First-principles data

crystal & symmetry & method & result \\
\hline
Y4Rh3Ir & P4/mmm & DFT (r2SCAN) & imaginary dielectric function ε$_{2}$ (interband only) at 3 eV 8.1; imaginary dielectric function ε$_{2}$ (interband only) at 5 eV 10 \\
Mg$_{2}$NbPt$_{3}$ & P4/mmm & DFT (r2SCAN) & imaginary dielectric function ε$_{2}$ (interband only) at 0.5 eV 36; imaginary dielectric function ε$_{2}$ (interband only) at 0.75 eV 40; imaginary dielectric function ε$_{2}$ (interband only) at 1 eV 37; imaginary dielectric function ε$_{2}$ (interband only) at 1.25 eV 41; imaginary dielectric function ε$_{2}$ (interband only) at 1.5 eV 38; imaginary dielectric function ε$_{2}$ (interband only) at 2 eV 18 \\
Ag4Sn & I4/m & DFT (r2SCAN) & imaginary dielectric function ε$_{2}$ (interband only) at 3 eV 6.9; imaginary dielectric function ε$_{2}$ (interband only) at 5 eV 3.6 \\
Nb$_{5}$Al$_{2}$C$_{3}$ & R$\bar{3}$m & DFT (r2SCAN) & imaginary dielectric function ε$_{2}$ (interband only) at 3 eV 19; imaginary dielectric function ε$_{2}$ (interband only) at 5 eV 11 \\
YCu$_{2}$In & P6$_{3}$/mmc & DFT (r2SCAN) & imaginary dielectric function ε$_{2}$ (interband only) at 0.5 eV 70; imaginary dielectric function ε$_{2}$ (interband only) at 0.75 eV 34; imaginary dielectric function ε$_{2}$ (interband only) at 1 eV 21; imaginary dielectric function ε$_{2}$ (interband only) at 1.25 eV 16; imaginary dielectric function ε$_{2}$ (interband only) at 1.5 eV 14; imaginary dielectric function ε$_{2}$ (interband only) at 2 eV 9.9 \\
CaNb$_{2}$Rh$_{3}$ & P4/mmm & DFT (r2SCAN) & imaginary dielectric function ε$_{2}$ (interband only) at 3 eV 20; imaginary dielectric function ε$_{2}$ (interband only) at 5 eV 12 \\
La2Pd4Al3Sn & P-4m2 & DFT (r2SCAN) & imaginary dielectric function ε$_{2}$ (interband only) at 0.5 eV 84; imaginary dielectric function ε$_{2}$ (interband only) at 0.75 eV 57; imaginary dielectric function ε$_{2}$ (interband only) at 1 eV 36; imaginary dielectric function ε$_{2}$ (interband only) at 1.25 eV 26; imaginary dielectric function ε$_{2}$ (interband only) at 1.5 eV 19; imaginary dielectric function ε$_{2}$ (interband only) at 2 eV 12 \\
SrAg$_{4}$In$_{8}$ & I4/mmm & DFT (r2SCAN) & imaginary dielectric function ε$_{2}$ (interband only) at 0.5 eV 104; imaginary dielectric function ε$_{2}$ (interband only) at 0.75 eV 95; imaginary dielectric function ε$_{2}$ (interband only) at 1 eV 86; imaginary dielectric function ε$_{2}$ (interband only) at 1.25 eV 56; imaginary dielectric function ε$_{2}$ (interband only) at 1.5 eV 37; imaginary dielectric function ε$_{2}$ (interband only) at 2 eV 23 \\
NiAgAu$_{2}$ & P4/mmm & DFT (r2SCAN) & imaginary dielectric function ε$_{2}$ (interband only) at 3 eV 9.1; imaginary dielectric function ε$_{2}$ (interband only) at 5 eV 5.0 \\
La$_{4}$Ga$_{3}$ & R$\bar{3}$m & DFT (r2SCAN) & imaginary dielectric function ε$_{2}$ (interband only) at 3 eV 11; imaginary dielectric function ε$_{2}$ (interband only) at 5 eV 5.6 \\
Ca$_{2}$Au$_{7}$ & Cmcm & DFT (r2SCAN) & imaginary dielectric function ε$_{2}$ (interband only) at 3 eV 7.2; imaginary dielectric function ε$_{2}$ (interband only) at 5 eV 4.7 \\
CaPd$_{3}$S$_{4}$ & Pm$\bar{3}$n & DFT (r2SCAN) & imaginary dielectric function ε$_{2}$ (interband only) at 0.5 eV 8.3; imaginary dielectric function ε$_{2}$ (interband only) at 0.75 eV 6.7; imaginary dielectric function ε$_{2}$ (interband only) at 1 eV 7.4; imaginary dielectric function ε$_{2}$ (interband only) at 1.25 eV 16; imaginary dielectric function ε$_{2}$ (interband only) at 1.5 eV 13; imaginary dielectric function ε$_{2}$ (interband only) at 2 eV 17 \\